First-principles data

Cl4Cs2RbTl (#10) was studied in r2SCAN+rVV10, where its m* of holes at 9° from the normal to (100) equals 2.4 m₀, its hole eff. mass (b direction) equals 2.4 m₀ and its hole band mass in a direction inclined at 9° to [001] equals 2.8 m₀. Within r2SCAN + spin-orbit coupling, olivine-type LiO4ScSi is found to have a spin splitting of the valence band of 0.00 meV, a spin-splitting parameter α of the valence band of 0.00 eV Å, a conduction-band spin splitting of 0.00 meV and a conduction band spin splitting parameter αc of 0.00 eV Å. CuScTe5Y2 (#36) was studied in r2SCAN+rVV10, where its avg. Bader charge (Y) equals 1.84 e, its avg. Bader charge (Cu) equals 0.08 e, its avg. Bader charge (Sc) equals 1.63 e and its avg. Bader charge (Te) equals -1.08 e. PdSrZn3 (#63) was studied in r2SCAN, where its σ_abs/V for a small spherical nanoparticle in water at λ = 400–700 nm equals 25 μm²/μm³ and its σ_abs/V for a small spherical nanoparticle in water at λ = 700–1350 nm equals 3.4 μm²/μm³.